DFT results

We ran r²SCAN+SOC on B1 CrC ((110) in-plane biaxial strain of -1.6%) and found that its net spin moment is 0.93 μB/atom.

When MoPd$_3$Zn$_2$ [P4/mmm] is calculated with LDA, the calculated energy band gap is 0.00 eV.